DFT results

Task: estimate the VASP (PBEsol, Makov-Payne) result for threefold vacancy beside Sr in HfO2 at Δμ(O) = −1.9 eV (remark: Fermi level 2 eV below the conduction edge).
Answer: formation energy of the defect 2.56 eV